formula, space group, functional, remark, formation enthalpy [eV/atom]
Ti2InN, R-3m, r2SCAN+rVV10, -, -1.23
HfAg3, #129, HSE06, doubtful: it includes the strain energy of another functional's geometry, -0.02